Calculated properties

With rev-vdW-DF2//r2SCAN+rVV10, we obtain for the reaction SnH2* → SnH* + H* (decomposition of an adsorbed fragment; the group's H moves to a surface Ge atom that is two bonds from its site) bridging the two atoms of one dimer (Ge and Ge) on Ge(001)-(2×1), bare except at the reaction site (2.56 nm² supercell) (remark: r2SCAN+rVV10 missed its lab check on barriers) a forward activation energy of 0.33 eV and an activation energy for the back reaction of 1.37 eV. Calculations on the etch step COF2(g) → COF (on 1 Si) + F (on 1 Si) (COF2 breaking its C-F bond) on unpassivated Si(111)-2×2 with adatoms and rest atoms (1.54 nm² supercell) with RPBE//r2SCAN+rVV10 (remark: not checked against measurements; a barrierless path may exist; a higher saddle may lie on the way; other bonds change too; the path starts from an adduct; the saddle covers only a later part of the step) yield an ETS − EIS of 0.71 eV and an energy of the transition state relative to the isolated reactants of 0.03 eV. Calculations on the reaction O-H* + O-ZrCl3* → (O)2ZrCl2* + HCl (later ligand exchange; following O-H* + ZrCl4 → O-ZrCl3* + HCl; the grafted Zr is bonded to one O and two OH of the surface) on hydroxylated hexagonal La2O3(0001), with 10.0 OH per nm² (1.20 nm² cell) with RPBE//r2SCAN+rVV10 (remark: r2SCAN+rVV10 missed its lab check on barriers; a lower path may exist; may be largely strain; other bonds change too) yield a forward activation energy of 1.60 eV and a reverse barrier from an intermediate of 1.01 eV. With rev-vdW-DF2//r2SCAN+rVV10, we obtain for the ligand transfer O* + BF3 → O-BF2* + F*, which hands F to a top Si atom (originally bonded to 4 O) on a-SiO2 with free OH at 1.4 per nm² (1.45 nm² supercell) (remark: not checked against measurements; one patch of a glass that a learned potential made; the site is in a strained three-membered ring; the surface is metastable, as it has a lower form) an activation barrier relative to the adsorbed state of 0.32 eV, an energy of the transition state relative to the isolated reactants of -0.07 eV, an energy barrier for the back reaction of 1.57 eV and a maximum energy climb along the reaction path, from any state to a later one of 0.32 eV. Calculations on the etch step (*NH)(*O)SiF2 + HF(g) → (*NH)SiF3 + *OH (HF breaking the Si-O back bond; once the site has reacted with 1 HF) on amorphous Si2N2O with 1.7 NH2, 3.4 OH and 3.4 NH per nm² (at the Si that starts bonded to F at 1.58, F at 1.60, O at 1.62 and N at 1.68 Å, whose 1.62 Å bond breaks, 1.18 nm² cell) with RPBE//r2SCAN+rVV10 (remark: r2SCAN+rVV10 missed its lab check on barriers; a higher saddle may lie on the way; its edge-sharing tetrahedra may be unusually reactive; one patch of a glass that a learned potential made; one site of one small amorphous model; the surface is metastable, as it has a lower form) yield an activation barrier relative to the adsorbed reactants of 2.09 eV, an E(TS) − E(separated reactants) of 1.41 eV and an energy barrier for the reverse reaction of 1.37 eV. With RPBE//r2SCAN+rVV10, we obtain for the etch step (*Si)SiCl3 + H(g) → *Si• + SiHCl3(g) (H• breaking the last Si-Si back bond; once the site has reacted with 2 Cl2) on Si0.5Ge0.5(100)-(2×1) with its dimer atoms each bearing one Cl (starting site geometry: one Si bound to Cl (2.05 Å), Cl (2.06 Å), Cl (2.06 Å) and Si (2.46 Å), cell area: 1.22 nm²) (remark: r2SCAN+rVV10 missed its lab check on barriers; includes the strain of a crowded layer; one random arrangement of the alloy; semilocal DFT tends to lower or remove radicals' barriers; the saddle covers only part of the step) an activation barrier relative to the adsorbed state of 0.40 eV, an energy of the transition state relative to the isolated reactants of 0.47 eV, a reverse reaction barrier with the products still adsorbed of 5.16 eV and an overall barrier height with desorption, max(Ej − Ei) for state j after state i of 0.47 eV. Calculations on the reaction Si-H + CH3OH → Si-OCH3 + H2 of one molecule with one Si-H bond in amorphous hydrogenated silicon with 10 at.% hydrogen content (simulated as H12Si108) (bond length 1.49 Å (site chosen for a low product energy), attacked Si bonded to 1 H and 3 Si, leaving H bonded to 1 Si) with r2SCAN on r2SCAN+rVV10 geometries (remark: barely checked against measurements; a learned potential made the glass; probably about 0.2 eV too low, to judge by coupled cluster on molecules) yield an activation barrier ΔE‡ referenced to the molecule's most stable precursor state at the bond of 1.37 eV. Calculations on the reaction O-ZnCl* + H2O → O-Zn(OH)* + HCl (co-reactant's ligand exchange; following O-H* + ZnCl2 → O-ZnCl* + HCl; the grafted Zn is bonded to one O and one OH of the surface) on hydroxylated bixbyite In2O3(111), OH_br density = 3.4 nm⁻² (br = bridging) (1.78 nm² supercell) with HSE06-D3(BJ)//r2SCAN+rVV10 (remark: r2SCAN+rVV10 missed its lab check on barriers; a lower path may exist; no saddle was found) yield an activation barrier relative to the adsorbed state of 2.55 eV. Calculations on the reaction Ti(NMe2)4 → Ti(NMe2)3* + NMe2* (dissociative adsorption) on bare Cu(100) surface (1.01 nm² supercell) with RPBE//r2SCAN+rVV10 (remark: r2SCAN+rVV10 missed its lab check on barriers; crowded by its periodic images) yield an activation barrier relative to the adsorbed state of 0.51 eV, an apparent activation energy (TS relative to the separated reactants) of 2.24 eV, an activation energy for the back reaction of 0.13 eV and an overall barrier height, largest energy difference between any state and a later, higher one of 2.24 eV. Calculations on the reaction NH3 → NH2* + H* (dissociative adsorption) on bare TiN(100) (1.16 nm² cell) with r2SCAN+rVV10 (remark: this method missed its lab check on barriers; its electronic state is in doubt) yield an activation barrier relative to the adsorbed state of 1.04 eV, an apparent activation energy (TS relative to the separated reactants) of 0.11 eV and an activation energy for the back reaction of 0.08 eV. Calculations on the reaction OH* + AcOH → OAc* + H2O (surface group's replacement) on hydroxylated rutile SnO2(110), with 4.7 terminal OH and 4.7 bridging OH per nm² (1.29 nm² cell) with RPBE//r2SCAN+rVV10 (remark: not checked against measurements; sensitive to the slab's thickness) yield an activation barrier relative to the adsorbed state of 1.40 eV, an apparent activation energy (TS relative to the separated reactants) of 1.30 eV and a reverse activation barrier measured from the adsorbed final state of 0.91 eV. Calculations on the reaction O-GaMe2* + H2O → O-GaMe(OH)* + CH4 (co-reactant's ligand exchange; following O-H* + GaMe3 → O-GaMe2* + CH4; the grafted Ga is bonded to one O and one OH of the surface) on (-111) surface of monoclinic HfO2, hydroxylated with 2.3 terminal and 2.3 bridging OH per nm² (cell area 1.31 nm²) with HSE06-D3(BJ)//r2SCAN+rVV10 (remark: r2SCAN+rVV10 missed its lab check on barriers; a higher saddle may lie on the way; the barrier may be largely the molecule's release from another site) yield an energy barrier relative to the adsorbed reactants of 1.30 eV, a ΔE‡ relative to separated reactants of -0.03 eV and an E(TS) − E(adsorbed products) of 1.86 eV. With HSE06-D3(BJ)//r2SCAN+rVV10 with a CCSD(T) cluster correction, we obtain for the reaction N-SiH2(NHtBu)* + H → N-SiH(NHtBu)* + H2 (hydrogen abstraction by a radical; following N-H* + SiH2(NHtBu)2 → N-SiH2(NHtBu)* + tBuNH2; the grafted Si is bonded to one NH of the surface) on β-Si3N4(0001) with 6.0 NH2 and 6.0 NH per nm² (1.50 nm² cell) (remark: not checked against measurements) an energy barrier relative to the adsorbed reactants of 0.06 eV, a ΔE‡ relative to separated reactants of 0.02 eV, an E(TS) − E(adsorbed products) of 0.57 eV and an overall kinetic barrier (largest E_later − E_earlier over all pairs of states, counting desorption) of 0.06 eV. With RPBE//r2SCAN+rVV10, we obtain for the reaction SiH4(g) → SiH3* + H* (dissociative adsorption) at two atoms of one trimer (bare As and bare As) on clean GaAs(111)B(2×2) slab (1.66 nm² supercell) (remark: r2SCAN+rVV10 missed its lab check on barriers; a lower path may exist) an activation barrier relative to the adsorbed state of 1.81 eV, an apparent activation energy (TS relative to the separated reactants) of 1.95 eV and an overall barrier height, largest energy difference between any state and a later, higher one of 1.95 eV. With RPBE//r2SCAN+rVV10, we obtain for the reaction SiH3* → SiH2* + H* (further dissociation; following SiH3(NiPr2) → SiH3* + NiPr2*; the grafted Si is bonded to one O of the surface) on bare anatase TiO2 (101) slab (1.16 nm² supercell) (remark: not checked against measurements) a forward activation energy of 0.80 eV and an activation energy for the back reaction of 0.02 eV.